Computed values

reduced-density amorphous InGaZnO4 (ρ = 4.75 g cm⁻³), O atom (bonded to 2 In and 1 Ga at 1.83 to 2.14 Å), defect-free, melt-quenched sample 2 by DFT-r2SCAN (remark: such values missed their lab check; a learned potential made the glass) → C_Q(¹⁷O) 4.93 MHz, η (EFG) 0.35